Cs3PaS8 (space group I-42m) was studied in r²SCAN+rVV10 shifted to the HSE06 gap, where its refractive index at long wavelengths equals 2.10, its electronic permittivity equals 4.40, its refractive index at 589 nm equals 2.23, its birefringence at long wavelengths equals 0.138, its birefringence at 589 nm equals 0.140 and its Abbe number equals 8.0. monoclinic C$_{10}$H$_{18}$BrNO$_4$S (space group P2$_1$, #4) was studied in r²SCAN+rVV10 shifted to the HSE06 gap, where its refractive index at long wavelengths equals 1.64, its electronic permittivity equals 2.68, its refractive index at 589 nm equals 1.65, its birefringence at long wavelengths equals 0.037, its birefringence at 589 nm equals 0.039 and its Abbe number equals 60.